According to r²SCAN, CsErO$_2$ (R$\bar{3}$m) has a net spin moment of 0.75 μB per atom. According to r²SCAN+D4, CSe2 (Cmce) (at 0.5 GPa) has a calculated bandgap energy of 1.97 eV. According to OFR2, B$_2$Co$_2$Fe (P4/mbm) (remark: doubtful) has a heat of formation of -0.17 eV/atom. At the HSE level, NaO2Br (No. 15) (in the NaO2Cl lattice) shows a calculated E$_g$^dir of 3.055 eV.